When trigonal SiBiI (space group P3m1) is calculated with r2SCAN meta-GGA, the density of states N(E) averaged over approximately E_F ± 0.2 eV is 0.522 states/eV per atom and the Fermi-surface average of v_F is 5.536 10⁵ m/s.
We ran DFT (PBEsol) on rhombohedral Sb2PI (space group R-3m) (at p = 4.5 GPa) and found that its density of states N(E) averaged over approximately E_F ± 0.2 eV is 0.535 states/eV per atom and its Fermi-surface average of v_F is 8.209 10⁵ m/s.
We ran DFT (PBE) on CoPt2Ni2Si4 (space group P3m1) (-1% uniaxial strain along [0001]) and found that its density of states N(E) averaged over approximately E_F ± 0.2 eV is 0.490 states/eV per atom, its E_strain is 0.650 meV/atom and its stress along the uniaxial loading direction (positive for tension) is -1.233 GPa.
When tetragonal MgPd2Sn2 (space group P4/nmm) (fixed EuPd2Sn2 cell) is calculated with r2SCAN meta-GGA (remark: doubtful), the density of states N(E) averaged over approximately E_F ± 0.2 eV is 0.398 states/eV per atom.
We ran DFT-LDA on Si3C2Ge (space group I-4m2) and found that its density of states N(E) averaged over approximately E_F ± 0.2 eV is 0.164 states/eV per atom.
We ran r²SCAN+rVV10 on ZrTaC2 (space group R-3m) (+2.4% shear strain between [0001] and [1-100]) and found that its density of states N(E) averaged over approximately E_F ± 0.2 eV is 0.276 states/eV per atom and its Fermi-surface average of v_F is 7.606 10⁵ m/s.
When hexagonal ordered Pt2Ge0.5Si0.5 (space group P-6m2) is calculated with DFT (PBE), the density of states N(E) averaged over approximately E_F ± 0.2 eV is 0.455 states/eV per atom.
We ran DFT (PBE) on MgCo2O3 (space group P3m1) (at 16 GPa) (remark: doubtful) and found that its density of states N(E) averaged over approximately E_F ± 0.2 eV is 0.692 states/eV per atom and its spin polarization P close to the Fermi level is -56.44 %.
When tetragonal Ba3Cd2Bi3 (space group P-4m2) is calculated with MS2, the density of states N(E) averaged over approximately E_F ± 0.2 eV is 0.349 states/eV per atom.
When Ta2Nb4CN2 (space group C2) (+0.5% uniaxial strain along [001]) is calculated with r2SCAN meta-GGA, the density of states N(E) averaged over approximately E_F ± 0.2 eV is 0.305 states/eV per atom, the E_strain is 0.394 meV/atom and the stress along the uniaxial loading direction (positive for tension) is 1.897 GPa.
We ran AM05 on C15 ZrV2 (space group Fd-3m) (+1.2% biaxial strain in the (001) plane) and found that its density of states N(E) averaged over approximately E_F ± 0.2 eV is 1.982 states/eV per atom, its E_strain is 1.591 meV/atom and its average of the two in-plane principal stresses (tension taken as positive) is 1.110 GPa.
We ran SCC-DFTB (tight binding) on Ag (space group C2/m) (+2.4% biaxial strain in the (001) plane, other dimensions held) and found that its density of states N(E) averaged over approximately E_F ± 0.2 eV is 0.350 states/eV per atom, its Fermi-surface average of v_F is 11.44 10⁵ m/s, its E_strain is 14.25 meV/atom and its average of the two in-plane principal stresses (tension taken as positive) is 4.693 GPa.
We ran LAK on monoclinic HfTi2NbN4 (space group P2/m) and found that its density of states N(E) averaged over approximately E_F ± 0.2 eV is 0.404 states/eV per atom.
We ran r²SCAN+rVV10 on rhombohedral CoAl (space group R-3m) ((0001) plane strained biaxially by -0.5%) and found that its density of states N(E) averaged over approximately E_F ± 0.2 eV is 0.607 states/eV per atom, its Fermi-surface average of v_F is 3.518 10⁵ m/s, its spin polarization P close to the Fermi level is -48.89 % and its highest spin moment of any atom is 1.785 μ_B.
We ran DFT (PBE) on hexagonal LaAuIn (space group P-62m) and found that its density of states N(E) averaged over approximately E_F ± 0.2 eV is 0.513 states/eV per atom, its G_VRH is 30.53 GPa, its Young's modulus (Voigt–Reuss–Hill average) is 79.96 GPa, its elastic stiffness coefficient c11 is 105.8 GPa, its elastic stiffness coefficient c12 is 37.32 GPa and its elastic stiffness coefficient c13 is 61.85 GPa.
We ran DFT-LDA on orthorhombic InB3N4 (space group Imm2) (at p = 3 GPa) and found that its density of states N(E) averaged over approximately E_F ± 0.2 eV is 0.064 states/eV per atom.